First-principles data

Task: estimate the DFT (PBEsol) result for the close-packed step with a triangular microfacet (type B) between (111) terraces of nickel disilicide (NiSi2) (fluorite structure, unreconstructed, terrace ending in a whole Si-Ni-Si layer, one layer high, from the vicinal (553) surface with terraces 14.3 Å wide, third lowest-energy edge termination in PBEsol at midway chemical potentials, whose least coordinated atom is Si with 4 neighbours, with 1 more Si atom per period than the crystal and its terraces would have, for the Si atom with 9 neighbours within 2.80 Å).
Answer: z − z_bulk (z along the outward normal of the vicinal surface) 0.29 Å and mean bond strain with respect to the bulk crystal 2.3 %

Q: What does DFT (PBEsol) give for the [011]-oriented step edge on the aluminum-terminated (100) face of cubic ruthenium aluminide (RuAl) in Pm-3m (unreconstructed, one layer high, from the vicinal (5 -1 1) surface with terraces 10.5 Å wide, third lowest-energy edge termination in PBEsol at midway chemical potentials, whose least coordinated atom is Al with 7 neighbours, with 1 fewer Al atom per period than the crystal and its terraces would have, for the Al atom with 7 neighbours within 3.09 Å)?
A: The z − z_bulk (z along the outward normal of the vicinal surface) is -0.14 Å and the mean bond strain with respect to the bulk crystal is -3.1 %.

Q: What does DFT (PBEsol) give for a kink in the step along [001] on the (110) surface of Mo in Im-3m (unreconstructed, from the vicinal (14 7 -1) surface with kinks 10.9 Å apart and terraces 6.6 Å wide, mean over the Mo atoms with 10 neighbours within 3.25 Å)?
A: The z − z_bulk (z along the outward normal of the vicinal surface) is -0.05 Å, the mean bond strain with respect to the bulk crystal is -1.8 % and the mean energy of the filled d states (E_F set to zero) is -2.49 eV.

Task: estimate the DFT (PBEsol) result for a kink in a densely packed, square-faceted step of type A on the (111) facet of cubic copper (Cu) in Fm-3m (6-fold coordinated Cu site (neighbors within 3.03 Å) on vicinal (659) with 8.3 Å wide terraces and a kink–kink distance of 8.8 Å, no reconstruction).
Answer: z − z_bulk (z along the outward normal of the vicinal surface) -0.16 Å, mean bond strain with respect to the bulk crystal -2.9 % and mean energy of the filled d states (E_F set to zero) -2.33 eV

Q: What does DFT (PBEsol) give for the step running along the [001] direction on the (110) facet of cubic nickel monoaluminide (NiAl) in Pm-3m (unreconstructed single-layer step, vicinal (210) surface, terrace width 6.1 Å, most stable edge termination in PBEsol at mid-range chemical potentials, lowest-coordinated atom 8-fold Al, excess of 0.5 Al atoms per period relative to bulk plus terraces, for the 13-fold coordinated Ni atom (cutoff 2.98 Å))?
A: The z − z_bulk (z along the outward normal of the vicinal surface) is 0.05 Å, the mean bond strain with respect to the bulk crystal is 0.3 % and the mean energy of the filled d states (E_F set to zero) is -2.37 eV.

Q: What does DFT (PBEsol) give for the step running along the [1-11] direction on the (110) facet of molybdenum disilicide (MoSi2) (C11b structure, unreconstructed, one layer high, from the vicinal (2 1 -1) surface with terraces 5.9 Å wide, third lowest-energy edge termination in PBEsol at midway chemical potentials, whose least coordinated atom is Mo with 5 neighbours, with 1 fewer Si atom per period than the crystal and its terraces would have, for the Mo atom with 8 neighbours within 3.13 Å)?
A: The z − z_bulk (z along the outward normal of the vicinal surface) is -0.07 Å, the mean bond strain with respect to the bulk crystal is -0.8 % and the mean energy of the filled d states (E_F set to zero) is -2.29 eV.

Task: estimate the DFT (PBEsol) result for the close-packed A-type step (square microfacet) on the N-terminated (111) surface of cubic titanium nitride (TiN) in Fm-3m ((223) vicinal, 12.0 Å terraces, step height 1 layer, no reconstruction, 2nd-lowest-energy edge termination (PBEsol, midpoint μ), min. CN = 3 at Ti, N deficit 1.3 atoms/period vs bulk + terraces, mean of N sites with CN = 3 (r_cut = 2.53 Å)).
Answer: z − z_bulk (z along the outward normal of the vicinal surface) -0.18 Å and mean bond strain with respect to the bulk crystal -9.6 %